Simulation summary

| Compound | Symmetry | System | Functional | AMSET-calculated n-type mobility at 300 K along the axis with the second-highest mobility [cm2/V·s] | POP share of the total electron scattering rate at 300 K (pure crystal) [%] | 1/τ_POP (electrons, pure crystal, 300 K) [per ps] | Electron mobility at n = 10¹⁹ cm⁻³ and 300 K (AMSET) [cm2/V·s] | Electrical conductivity at an electron concentration of 10¹⁹ cm⁻³ and 300 K (AMSET) [S/cm] | Maximum n-type power factor along the best axis at 300 K (AMSET) [μW/(cm K²)] |
|---|---|---|---|---|---|---|---|---|---|
| GaInO3 | R3c | temperature: 300, carriers: electrons, doping: 19 | r²SCAN | 324 | 80 | 20.4 | 232 | 371 | 3.6 |
| CaGa2O4 | P21/m | temperature: 300, carriers: electrons, doping: 19 | r²SCAN | 136 | 96 | 33.9 | 104 | 167 | 3.6 |